First-principles data

According to r²SCAN, a (001)-oriented intermetallic CoIr₂ surface (No. 15) (d_slab = 6.5 Å) (remark: doubtful: it includes the strain energy of another functional's geometry) has a surface energy of 2.12 J/m2.